LiScSiO4 [Pnma] | r2SCAN | polaron binding energy for electrons: 486 meV